{"compound": "RhPdAs", "space_group": "P4/nmm", "method": "DFT-r2SCAN", "magnetic moment [μB/atom]": 0.0}
{"compound": "LuMgTiH7", "space_group": "#12", "method": "r2SCAN+rVV10", "remark": "the magnetic order is undecided", "maximum on-site magnetic moment [μB]": 0.33, "μ_0M_s [T]": 0.05, "modulus of the electron spin polarization P(EF) [%]": 15, "energy by which FM order is favored over the best competing order [meV per magnetic atom]": 0.0}
{"compound": "CrWO4", "space_group": "#113", "method": "r2SCAN+U", "magnetic moment [μB/atom]": 0.7}
{"compound": "Ag3GaSiO5", "space_group": "P1", "method": "DFT-r2SCAN", "volume per atom [Å³ per atom]": 15}
{"compound": "YScAl2O6", "space_group": "#26", "method": "DFT-r2SCAN", "formation enthalpy [eV/atom]": -3.6}
{"compound": "Fe5Co2", "space_group": "#166", "method": "DFT-r2SCAN", "calculated band gap [eV]": 0.0}
{"compound": "Cs2AgScF6", "space_group": "#225", "system": "(110) facet", "method": "DFT-r2SCAN", "specific surface energy [J m-2]": 0.4}
{"compound": "GeW2O6", "space_group": "#14", "method": "r2SCAN+rVV10", "magnetic moment [μB/atom]": 0.0}
{"compound": "Ba3Fe4Pd2As6", "space_group": "#139", "system": "double counting: fixed, bands: r2scan, kelvin: 600", "method": "r2SCAN+DMFT at 600 K with a fixed double counting", "magnetic-ion contribution to the states at the poorer edge of the DMFT gap (0 if there is no gap or a wide band sets it) [%]": 0.00}
{"compound": "Y2W2O7", "space_group": "#12", "method": "r2SCAN+U", "volume per atom [Å³ per atom]": 12}
{"compound": "Li5NbP3", "space_group": "#44", "method": "DFT-r2SCAN", "K0 [GPa]": 47}
{"compound": "PdOsS3", "space_group": "Pca21", "method": "r2SCAN+rVV10", "crystallographic density Dx [g/cm³]": 8.43, "energy relative to competing phases [meV per atom]": 83, "atomization energy per atom [eV/atom]": 4.88, "DOS at the Fermi level [per eV per atom]": 0.20}
{"compound": "anhydrous carnotite (KUVO6)", "method": "r2SCAN+rVV10", "calculated band gap [eV]": 2.3}
{"compound": "MnSb2Se5", "space_group": "#166", "method": "r2SCAN+rVV10", "crystallographic density Dx [g/cm³]": 5.83, "energy relative to competing phases [meV per atom]": 65, "atomization energy per atom [eV/atom]": 3.19, "DOS at the Fermi level [per eV per atom]": 0.24}
{"compound": "Cu3Co9O16", "space_group": "C222", "method": "r2SCAN+U", "magnetic moment [μB/atom]": 0.0}
{"compound": "VMoCoAgZnSi", "space_group": "#2", "method": "DFT-r2SCAN", "magnetic moment [μB/atom]": 0.0}